Compound, Symmetry, Case, Functional, Remark, Result
SiO2, Fddd, +2.4% uniaxial strain along [001], SevenNet-l3i5 (machine-learned potential), -, energy relative to the unstrained structure 2.302 meV/atom; applied uniaxial stress (σ > 0 for tension) 2.294 GPa
SnSi3, No. 156, -0.8% axial strain in the [11-20] direction, GFN1-xTB (tight binding), -, energy relative to the unstrained structure 0.441 meV/atom; applied uniaxial stress (σ > 0 for tension) -0.763 GPa
PbGeO3, No. 8, +1% axial strain in the [100] direction, GGA-PBE, doubtful: it relaxed to a cell whose proportions differ from the given one's by over 8%, energy relative to the unstrained structure 0.115 meV/atom; applied uniaxial stress (σ > 0 for tension) 0.209 GPa
AuCu5Sn6, No. 12, "(010) biaxial strain, ε = +1.5%", PET-OMat-S (machine-learned potential), -, energy relative to the unstrained structure 3.026 meV/atom; average in-plane stress (tensile positive) 1.488 GPa
Hf2ZrTiO8, No. 111, "(001) biaxial strain, ε = -0.5%", DFT-LDA, -, energy relative to the unstrained structure 0.957 meV/atom; average in-plane stress (tensile positive) -2.618 GPa
argutite (GeO2), -, "(001) biaxial strain, ε = +0.8%", rigid-ion Morse (force field), -, energy relative to the unstrained structure 1.811 meV/atom; average in-plane stress (tensile positive) 3.797 GPa
RuPt2Ni, No. 123, -3.6% axial strain in the [110] direction, PET-OMAD-S (machine-learned potential), -, energy relative to the unstrained structure 24.93 meV/atom; applied uniaxial stress (σ > 0 for tension) -17.78 GPa
CuPt-ordered Ga2PAs, -, -1% axial strain in the [11-20] direction, PET-OMAD-S (machine-learned potential), -, energy relative to the unstrained structure 0.796 meV/atom; applied uniaxial stress (σ > 0 for tension) -1.149 GPa
Sn3GeO8, No. 71, "(100) biaxial strain, ε = +0.5%", SevenNet-l3i5+D3(BJ) (machine-learned potential), -, energy relative to the unstrained structure 0.518 meV/atom; average in-plane stress (tensile positive) 1.397 GPa
thortveitite-type Cd2As2O7, -, -2.4% axial strain in the [001] direction, GGA-PBEsol, -, energy relative to the unstrained structure 1.682 meV/atom; applied uniaxial stress (σ > 0 for tension) -1.487 GPa
ZrTiO4, No. 119, +0.5% axial strain in the [110] direction, GGA-PBEsol, -, energy relative to the unstrained structure 0.119 meV/atom; applied uniaxial stress (σ > 0 for tension) 0.669 GPa
bilayer iridate Sr3Ir2O7, No. 68, +1% axial strain in the [100] direction, r²SCAN, -, energy relative to the unstrained structure 0.450 meV/atom; applied uniaxial stress (σ > 0 for tension) 1.179 GPa
Ga2Al2SbPAs2, No. 39, "(010) biaxial strain, ε = -1.5%", GFN1-xTB (tight binding), -, energy relative to the unstrained structure 3.739 meV/atom; average in-plane stress (tensile positive) -1.753 GPa
wurtzite BN, -, +1% axial strain in the [1-100] direction, DFT-LDA, -, energy relative to the unstrained structure 1.635 meV/atom; applied uniaxial stress (σ > 0 for tension) 9.435 GPa
MnFe2, No. 12, -1.2% axial strain in the [001] direction, MACE-MPA-0 (machine-learned potential), -, energy relative to the unstrained structure 1.318 meV/atom; applied uniaxial stress (σ > 0 for tension) -3.432 GPa
ScGa2AlN4, No. 156, "+3.6% (0001) biaxial strain, out-of-plane dimension fixed", PET-OMat-S (machine-learned potential), -, energy relative to the unstrained structure 35.39 meV/atom; average in-plane stress (tensile positive) 11.94 GPa